Simulation summary

With r²SCAN-D4//ωB97X-D3(BJ), we obtain for the post-reaction complex of the ligand exchange MoO2F2 + AlI3 → MoO2FI + AlFI2 in the gas phase (singlet spin state) (remark: not checked against measurements) an enthalpy at 298 K relative to the separated reactants of -141.8 kJ/mol.

With PW6B95-D3(BJ)//ωB97X-D3(BJ), we obtain for the product complex (PC) for InF3 + HCl → InClF2 + HF (protolysis, gas phase) (singlet spin state) (remark: not checked against measurements) an enthalpy at 298 K relative to the separated reactants of -116.4 kJ/mol.

Calculations on the reactant complex of the gas-phase insertion WH2Cp2 + SiH2 → WH(SiH3)Cp2 (singlet spin state) with r²SCAN-D4//ωB97X-D3(BJ) (remark: not checked against measurements) yield an enthalpy at 298 K relative to the separated reactants of -113.9 kJ/mol.

With ωB97M-V//ωB97X-D3(BJ), we obtain for the post-reaction complex of the ligand exchange Ga(CH3)3 + SiH2I2 → Ga(CH3)2I + SiH2ICH3 in the gas phase (singlet spin state) (remark: not checked against measurements) an enthalpy at 298 K relative to the separated reactants of -120.3 kJ/mol.